{"formula": "Si₄AsN₃O₂", "sg": "P1", "case": "54% unlike-species pairs, P1 ordering", "xc": "HSE12", "calculated band gap [eV]": 4.76}